r2SCAN predicts that a single Tl atom inserted into an amorphous SiCN:H network with 39 at.% H (charge state +3, ground-state site in each structural model, averaged over models) (remark: the glass is a bond-switching model) has a QB(Tl) of 0.77 e and a net spin moment of 0 Bohr magnetons. r2SCAN (VASP) predicts that thallium occupying the silicon site at a fault with the (4,1) stacking sequence on the (0001) plane of SiC (silicon carbide) (P6_3mc) (4H stacking, Zhdanov indices ordered towards the Si face, total charge -1 e) has a Q_Bader(Tl), site nearest the fault plane of 0.8 e, a closest thallium–carbon contact at the position nearest the plane of the fault of 2.160 Å, an off-center displacement of Tl at the site closest to the fault plane of 0.00 Å, a net atomic charge of Tl from Bader analysis, far from the fault of 0.8 e, a distance from Tl to its nearest C neighbor in the bulk-like region far from the fault of 2.163 Å and a Tl off-site displacement (far from the fault plane) of 0.01 Å.